{"formula": "single Mn atom adsorbed at the B step edge (triangular microfacet) of Ag(111)", "xc": "r2SCAN+rVV10", "closest Ag contact distance at the base of the step [Å]": 2.68, "adatom Bader charge at the step's foot [e]": 0.65, "absolute Hirshfeld spin magnetic moment at the base of the step [Bohr magnetons]": 4.83}